DFT results

HSE06 (relaxed in HSE06) run on N_O defect in a-In-Ga-Zn-O with a cation ratio of In:Ga:Zn = 2:1:2, original O-site coordination: 1 Zn + 2 In at 1.98, 2.08 and 2.09 Å, respectively (remark: a learned potential made the glass; not checked against measurements, and a related check on crystals missed; the RPA puts such levels lower in energy; one site in one model) finished: transition level below conduction band (+1/-1) = 0.74 eV
r2SCAN meta-GGA run on O_i in amorphous InGaZnO4 with a low mass density of 5.24 g/cm³, at a site where it rests at charge 0 as a peroxide ion, with O bonded to Ga at 1.99 Å, In at 2.21 Å, and O bonded to Zn at 2.07 Å, In at 2.25 Å, Zn at 2.29 Å (remark: a learned potential made the glass; not checked against measurements, and a related check on crystals missed; the RPA puts such levels lower in energy; one site in one model; includes a lasting rearrangement of the glass) finished: transition level below conduction band (0/-2) = 0.96 eV
HISS run on interstitial O in amorphous In-Zn oxide (In:Zn = 1:1), at a site where it rests at charge 0 as a peroxide ion, with O bonded to Zn at 2.02 Å, In at 2.24 Å, and O bonded to In at 2.19 Å, In at 2.32 Å (remark: a learned potential made the glass; not checked against measurements, and a related check on crystals missed; one site in one model; includes a lasting rearrangement of the glass) finished: transition level below conduction band (0/-2) = 0.83 eV, transition level above valence band (0/-2) = 1.92 eV
HSE06 hybrid DFT run on nitrogen incorporated in place of oxygen in an amorphous In-Ga-O network (In-to-Ga ratio of 1 to 2), averaged over 3 sites where the replaced O was coordinated by 1 In and 2 Ga (remark: a learned potential made the glass; not checked against measurements, and a related check on crystals missed; the RPA puts such levels lower in energy) finished: transition level below conduction band (+1/-1) = 0.93 eV
HISS run on amorphous In2O3 containing an O_i defect, at a site where it relaxes in charge state 0 to a peroxide ion, with O–In bonds of 2.13 and 2.21 Å on one O and 2.18 and 2.28 Å on the other (remark: a learned potential made the glass; not checked against measurements, and a related check on crystals missed; one site in one model) finished: transition level below conduction band (0/-2) = 0.77 eV, transition level above valence band (0/-2) = 2.11 eV
HSE06 (relaxed in HSE06) run on nitrogen incorporated in place of oxygen in an amorphous In-Ga-O network (In-to-Ga ratio of 3 to 1), where the host O had one 1.95 Å bond to Ga and three bonds to In of 2.14, 2.26 and 2.45 Å (remark: a learned potential made the glass; not checked against measurements, and a related check on crystals missed; one site in one model) finished: transition level below conduction band (+1/0) = 0.55 eV, transition level below conduction band (0/-1) = 0.82 eV, transition level above valence band (+1/-1) = 1.65 eV, transition level above valence band (+1/0) = 1.79 eV, transition level above valence band (0/-1) = 1.52 eV
r2SCAN meta-GGA run on interstitial O2 in a-InGaZnO with In:Ga:Zn = 1:2:1, void-adjacent site where it sits as triplet O2 in charge state 0, neither O bonded to a metal (remark: a learned potential made the glass; not checked against measurements, and a related check on crystals missed; one site in one model) finished: transition level below conduction band (0/-1) = 0.54 eV
HSE06 (relaxed in HSE06) run on N on O's site in amorphous Ga2O3, at an O site originally bonded to Ga at 1.85 Å, Ga at 1.85 Å, Ga at 1.96 Å (remark: a learned potential made the glass; not checked against measurements, and a related check on crystals missed; one site in one model) finished: transition level below conduction band (+1/0) = 1.53 eV, transition level below conduction band (0/-1) = 1.25 eV, transition level above valence band (+1/-1) = 2.31 eV, transition level above valence band (+1/0) = 2.17 eV, transition level above valence band (0/-1) = 2.46 eV